Simulation summary

[r2SCAN+U] FeAlRh2O6 [Pmma], (100)-oriented surface (remark: may be polar): surface energy per unit area = 0.9 J m⁻²
[r2SCAN+rVV10] GaGe2Sb [I-42d], (111)-oriented surface: surface energy per unit area = 0.9 J m⁻²
[r2SCAN] KTa10W40Te10 [I4/m]: crystallographic density Dx = 14.20 g/cm^3, signed distance to the hull of all other phases (positive above) = 164 meV atom⁻¹, crystal binding energy relative to isolated atoms = 6.92 eV/atom, DOS(EF) = 0.63 per eV per atom
[a test of r2SCAN+U's magnetic order (no splitting calculated)] CeReCl7 [P4_2/mmc] (remark: not an altermagnet): mean altermagnetic spin-splitting energy calculated with the HSE06 hybrid functional = 0.000 eV
[r2SCAN linear response, Monte Carlo] CsZn4Fe5S12 [P1], transition: Néel: Néel temperature from linear-response theory = 692 K
[r2SCAN+rVV10] NiCu2GeP4 [P21/c]: cell volume per atom = 15 Å³/atom
[HSE06] PdOs2O6 [Immm]: calculated Eg = 0.9 eV
[r2SCAN] CuCdO2 [I41/amd]: formation energy per atom = -0.9 eV/atom
[PBEsol] CrTiNb8O7 [P4/mmm]: shear modulus of elasticity = 97 GPa, elastic modulus (E) = 256 GPa
[r2SCAN] cubic Laves phase YNi2: formation energy per atom = -0.4 eV/atom
[r2SCAN] Nb2Cu2B [Pm]: crystallographic density Dx = 8.34 g/cm^3, signed distance to the hull of all other phases (positive above) = 71 meV atom⁻¹, crystal binding energy relative to isolated atoms = 5.66 eV/atom, DOS(EF) = 0.37 per eV per atom
[r2SCAN] Cs4NaPbNS3 [P1]: formation energy per atom = -1.0 eV/atom
[r2SCAN+rVV10] Al2TiTe5 [C2/m] (remark: the magnetic order is undecided): max. atomic moment = 0.27 Bohr magnetons, magnetic polarization J = 0.01 T, modulus of the electron spin polarization P(EF) = 72 %, FM stabilisation energy against the most favourable competing order = 0.0 meV per magnetic atom
[r2SCAN] Ti3Nb2Mn6Sn [P-3m1] (remark: the magnetic order is undecided): max. atomic moment = 2.90 Bohr magnetons, magnetic polarization J = 0.00 T, modulus of the electron spin polarization P(EF) = 0.00 %
[r2SCAN] K6MgSi8 [P2_12_12_1]: crystallographic density Dx = 1.65 g/cm^3, signed distance to the hull of all other phases (positive above) = 40 meV atom⁻¹, crystal binding energy relative to isolated atoms = 3.04 eV/atom
[r2SCAN+rVV10] NiCoMoS4 [P-4m2]: max. atomic moment = 0.86 Bohr magnetons, magnetic polarization J = 0.00 T, modulus of the electron spin polarization P(EF) = 18 %